When BaSrLaRuO6 (R3) is calculated with rSCAN (remark: not the ground state; doubtful: it includes the strain energy of another functional's geometry), the mixing energy relative to Ba2LaRuO6 and Sr2LaRuO6 in the R-3 structure is 8.219 meV per atom.